Simulation summary

r2SCAN meta-GGA run on AlB2-type yttrium diboride, (112̄0) facet, film 6.5 angstroms in thickness finished: work function Φ = 2.66 eV
DFT (PBEsol) run on L12 Ni3Mn [Pm-3m], (111) surface, 4.0 Å film finished: work function Φ = 4.88 eV